First-principles data

Formula	Symmetry	Method	Result
Eu₂I₃Br	Pmc2₁	r2SCAN+rVV10	calculated band gap volume deformation potential 1.59 eV; pressure coefficient of the energy gap (dE_g/dp) -61.2 meV per GPa; calculated volume deformation potential of the minimum direct band gap 1.57 eV; relative change in magnetic moments Δm/m at ΔV/V = +1% 0.00 %
Li4MgS3	P-43m	r2SCAN+rVV10	calculated band gap volume deformation potential 2.49 eV; pressure coefficient of the energy gap (dE_g/dp) -68.8 meV per GPa; calculated volume deformation potential of the minimum direct band gap 2.29 eV